DFT results

- W at the Cu(111)/TaN(0001) coincidence interface with N-terminated WC-type TaN, area per solute 0.66 nm², supercell with 4:3 surface cells, rotation angle 30°, in-plane strains in TaN of -0.6% and -0.6%: RPBE (remark: the same calculation in r2SCAN missed its lab check; an idealized interface, with no sites tried inside the TaN; the two sides sheared, so it depends on the coverage; the fracture surfaces are metastable) Rice-Wang change in the work of separation per solute atom (negative if embrittling) (solute on the Cu fracture surface) 2.45 eV
- bilayer of ZrSSe (S-Zr-Se from the bottom) in AbC BcA stacking, site letters run upward through the stack, cations lowercase and anions uppercase: rev-vdW-DF2 (remark: not checked against measurements) electrostatic potential step (vacuum above minus below) -113.6 mV, interlayer shear mode of rigid layers 10.7 cm-1, interlayer breathing mode of rigid layers 33.9 cm-1
- Ir (space group Fm-3m), kink in the step along [1-10] on the (110) surface, unreconstructed, from the vicinal (15 17 -3) surface with kinks 8.1 Å apart and terraces 10.2 Å wide: PBEsol lowering of the kink energy by relaxation 83 meV, number of missing neighbours per kink (within 3.25 Å, beyond the straight step's) 1
- hydroxylated (101) face of α-cristobalite SiO2 with 4.9 OH nm⁻² present as single silanols, band of the O-H stretch of weakly hydrogen-bonded OH bonded to Si (3 modes per cell) at the reacting site after the step O-SiMe3* + Si2Cl6 → O-Si(SiCl3)Cl2* + SiMe3Cl (earlier: SiMe3(NMe2) binds at O-H and loses NMe2 as HNMe2; SiCl3 = trichlorosilyl), lateral cell size 1.6 nm²: PBEsol (remark: not checked against measurements; the product may have lower forms; rough, from few k-points) infrared intensity (per cell, summed over both in-plane directions) 1200 km/mol
- CpRu(CO)2Et* → CpRu(CO)2(CHCH3)* + H* on Ru(0001) with 7.5 NH per nm² preadsorbed, simulation cell of 1.59 nm² in the surface plane: RPBE//rev-vdW-DF2 (remark: the layer has a lower arrangement that the search missed; only an estimate, as no saddle converged) energy of the transition state relative to the gas-phase reactant 1.96 eV, energy of the transition state less that on the clean surface, both relative to the gas 1.84 eV
- In vacancy near the interface of pseudomorphic In0.5Ga0.5As on InP(001), d = 6.7 Å from interface 1 into InP, NN: 4 P: HSE06 (remark: one site in one model; one charge is only metastable; the defect moves or rebonds away from this site; this method missed its lab check; includes rebonding) vertical level above valence band of In0.5Ga0.5As (charge 0 to +1) 0.37 eV, relaxation energy after the vertical transition (charge 0 to +1) 0.47 eV, mass-weighted displacement ΔQ between the charge states (+1/0) 25.2 amu^½ Å
- Mo interstitial in a-Sc2O3, averaged over the lowest-energy site in each cell: HSE06 on r2SCAN geometries (remark: not checked against measurements; a learned potential made the glass) transition level above valence band (+6/+5) 1.61 eV, transition level above valence band (+5/+4) 2.30 eV, transition level above valence band (+4/+3) 3.20 eV, transition level above valence band (+3/0) 4.44 eV
- amorphous ternary oxide containing indium and gallium in a mole ratio of 2 to 1, O atom (of a hydroxyl; neighbours Ga at 1.98 Å (which has 5 O), Ga at 2.10 Å (5 O), In at 2.14 Å (6 O); H at 1.005 Å; 1.01 Å from the defect) at interstitial H (charge +1; as a hydroxyl; nearest metals Ga at 2.5 Å, Ga at 2.6 Å, In at 2.7 Å, In at 2.8 Å and In at 2.9 Å): r2SCAN with a full core hole (remark: such values missed their lab check; a learned potential made the glass) shift of the onset of the O K-edge absorption (relative to the same atom without the defect) 1.92 eV, shift of the centroid of the O K-edge absorption (relative to the same atom without the defect) 1.26 eV
- amorphous ternary oxide containing indium and zinc in a mole ratio of 5 to 1, O atom (bonded to 2 In and 1 Zn; to 2 In and 2 Zn without the defect; 1.55 Å from the defect) at an O vacancy holding two H (charge +2; as one H on metal and a hydroxyl; the missing O was bonded to 2 In and 1 Zn; nearest metals Zn at 1.9 Å, In at 2.3 Å, In at 2.5 Å, Zn at 2.7 Å and In at 3.4 Å): LAK on r2SCAN geometries (remark: such values missed their lab check; a learned potential made the glass) quadrupole coupling C_Q of ¹⁷O -3.59 MHz
- diamond cubic elemental silicon (space group Fd-3m, cubic), Au_Si–S_Si, charge 0, spin 1/2, about Cs symmetry, nucleus: Si with 3 Si at 2.32 to 2.34 Å and 1 Au at 2.35 Å, 2.35 Å from the atom with the most spin: DD-PBE0 on HSE06 geometries (remark: the isotropic part lacks core polarization) isotropic ²⁹Si hyperfine coupling a 17.9 MHz, axial ²⁹Si hyperfine coupling b (A∥ = a + 2b) 0.50 MHz
- amorphous ternary oxide containing gallium and zinc in a mole ratio of 1 to 5, O atom (bonded to 4 Zn; 2.76 Å from the defect) at interstitial H (charge -1; as H on metal; nearest metals Zn at 1.7 Å, Zn at 1.7 Å, Zn at 2.2 Å, Zn at 2.8 Å and Zn at 3.4 Å): HSE06 on r2SCAN geometries (remark: such values missed their lab check; a learned potential made the glass; usually not the lowest form at this charge) quadrupole coupling C_Q of ¹⁷O -1.86 MHz
- Ga substituting for Si near the a-SiO2/a-InGaZnO4 interface, 5.7 Å from interface 2 in a-SiO2, coordinated by 4 O: HSE06 (remark: one site in one model; a metastable level; this method missed its lab check) transition level above valence band of amorphous InGaZnO4 (0/-1) 0.92 eV, transition level below conduction band of amorphous InGaZnO4 (0/-1) 1.71 eV, transition level above valence band of amorphous SiO2 (0/-1) 1.70 eV, transition level below conduction band of amorphous SiO2 (0/-1) 5.77 eV